Computed values

compound, space group, case, theory, remark, result, measured
Tl2SiSe3, "P-1, no. 2", -, HSE06, without LO-TO splitting, highest-frequency Γ mode without LO–TO splitting 465 1/cm, -
VTi2SiC4, P3m1, on the lattice of TaTi2SiC4, HSE06, without LO-TO splitting, highest-frequency Γ mode without LO–TO splitting 737 1/cm, -
MgZn4Se4Te, Imm2, on the lattice of CdZn4Se4Te, PBE0, -, "calculated direct gap Eg,dir 2.728 eV", -
RhGaF6, "R-3, no. 148", -, r²SCAN, doubtful, direction-averaged hole mass mh (harmonic mean) 5.623 m₀, -
Tl3AsSe3 (thallium arsenic selenide), "R3m, no. 160", under 1 GPa, HSE06, -, "calculated direct gap Eg,dir 1.119 eV", Tl3AsSe3 (R3m) at ambient pressure: band gap 1.3 eV
PdMgO3, "P6322, no. 182", -, PBEsol, -, lowest optical-branch frequency at the BZ center (negative for an imaginary mode) 161.4 1/cm; mean high-frequency relative permittivity 6.359; direction-averaged n(0) 2.522, -
Ge5SSe3Te, "R3m, no. 160", -, r²SCAN, without LO-TO splitting, highest-frequency Γ mode without LO–TO splitting 254 1/cm, -
FeNbO4 (iron(III) niobate), "Pnc2, no. 30", -, PBEsol+DMFT, not the ground state, largest local d moment surviving at long times in the paramagnet 4.695 μB; largest instantaneous d-electron local moment 4.725 μB, -